Q: What does rev-vdW-DF2 give for surface-bound Ti(CH3C(CH2)CH3)Cl3 on Al3Ti(110) with aluminum termination?
A: The smallest bond length between Ti of the adsorbate and Al of the surface is 2.74 Å, the nearest-neighbor distance from adsorbate Ti to surface Ti is 2.74 Å, the smallest bond length between C of the adsorbate and Al of the surface is 2.09 Å, the smallest bond length between Cl of the adsorbate and Al of the surface is 2.33 Å, the intra-adsorbate Ti–C bond length is 2.42 Å and the longest carbon-carbon bond length in the adsorbate is 1.55 Å.